Computed values

Formula  System  Functional  Remark  Result
gaseous TeCl2⁺  doublet, cation of: tellurium dichloride  ωB97X-D3(BJ)  -  zero-point energy 0.066 eV
gaseous TaF3Cl2  name: dichlorotrifluorotantalum  ωB97X-D3(BJ)  -  zero-point energy 0.255 eV; lowest harmonic wavenumber ν̃_min 84 cm-1; highest harmonic vibrational frequency 718 cm-1
gaseous WOCl4(NCMe)  name: (acetonitrile)tetrachlorooxotungsten  ωB97X-D3(BJ)  -  zero-point energy 1.536 eV
gaseous ZrCpF3⁻  doublet, anion of: (cyclopentadienyl)trifluorozirconium  ωB97X-D3(BJ)  -  zero-point energy 2.420 eV
gaseous RuH2(CO)2⁻  doublet, anion of: dicarbonyldihydridoruthenium  ωB97X-D3(BJ)  -  zero-point energy 0.785 eV; lowest harmonic wavenumber ν̃_min 76 cm-1; highest harmonic vibrational frequency 2042 cm-1
gaseous RhF(CO)3  name: tricarbonylfluororhodium  ωB97X-D3(BJ)  -  zero-point energy 0.730 eV; lowest harmonic wavenumber ν̃_min 52 cm-1; highest harmonic vibrational frequency 2282 cm-1
gaseous SiMe(NMe2)2⁻  singlet, anion of: bis(dimethylamido)(methyl)silicon  ωB97X-D3(BJ)  -  zero-point energy 5.438 eV
gaseous C2F5CN  name: pentafluoropropionitrile  ωB97X-D3(BJ)  -  zero-point energy 0.969 eV
gaseous RuCl2(CO)  name: carbonyldichlororuthenium  ωB97X-D3(BJ)  -  zero-point energy 0.289 eV; lowest harmonic wavenumber ν̃_min 56 cm-1; highest harmonic vibrational frequency 2170 cm-1
gaseous InCl2I⁻  doublet, anion of: dichloroiodoindium  ωB97X-D3(BJ)  -  zero-point energy 0.062 eV
gaseous GeH2(tBu)⁺  singlet, cation of: (tert-butyl)dihydridogermanium  ωB97X-D3(BJ)  -  zero-point energy 3.722 eV
gaseous GeBr2I  name: dibromoiodogermyl radical  ωB97X-D3(BJ)  -  zero-point energy 0.071 eV
gaseous Ru(allyl)(CO)⁺  singlet, cation of: (allyl)(carbonyl)ruthenium  ωB97X-D3(BJ)  -  zero-point energy 2.200 eV
gaseous AlH(OEt)  name: ethoxohydridoaluminium  ωB97X-D3(BJ)  -  zero-point energy 2.082 eV
gaseous AlH(NEtMe2)  name: (ethyldimethylamine)hydridoaluminium  ωB97X-D3(BJ)  -  zero-point energy 4.301 eV
gaseous IrMeCl  name: chloro(methyl)iridium  ωB97X-D3(BJ)  a ground state's spin is unsure  zero-point energy 0.981 eV; lowest harmonic wavenumber ν̃_min 62 cm-1; highest harmonic vibrational frequency 3162 cm-1